First-principles data

With SevenNet-l3i5 (machine-learned potential), we obtain for Ge<sub>2</sub>Hf<sub>3</sub>N<sub>8</sub>Si (C2/m) a bulk modulus of 202 GPa. With PBE0, we obtain for a neutral aluminum antisite on the gallium site in ordered Sc<sub>0.5</sub>Al<sub>0.25</sub>Ga<sub>0.25</sub>N (P4/mmm) (32 atoms per supercell) a theoretical widest gap near the Fermi level of 2.198 eV and a theoretical gap between filled and empty levels of 2.198 eV.